Q: What does vdW-DF-cx give for a neutral C interstitial defect in SrAg3Ga2 in #2 (24-atom cell, μ_i = μ_i(pure element)) (remark: doubtful: it includes the strain energy of another functional's geometry)?
A: The formation energy E_f is 2.77 eV.

Task: estimate the HSE06 result for the neutral Cl self-interstitial in Cs2SnCl4Br2 in #139 (calculated in a cell of 36 atoms).
Answer: calculated largest gap near E_F 1.991 eV, calculated HOMO-LUMO gap 1.991 eV, net magnetic moment of the simulation cell (spin only) 1 μ_B and highest spin moment of any atom 0.541 μ_B